First-principles data

Zn₃Pt₂Sr [P6/mmm, no. 191] by r²SCAN -> phonon resistivity ρ_ph perpendicular to c at T = 300 K 20.68 micro-ohm cm, phonon-limited resistivity along the c axis at 300 K 6.372 micro-ohm cm, dimensionless electron–phonon coupling λ_el-ph 0.444, electronic mean free path at T = 300 K 9.549 nm